Computed values

r2SCAN-D4//ωB97X-D3(BJ) run on the gas-phase dissociation B(OH) → B + OH (remark: not checked against measurements) finished: bond dissociation energy (BDE) at 0 K = 6.63 eV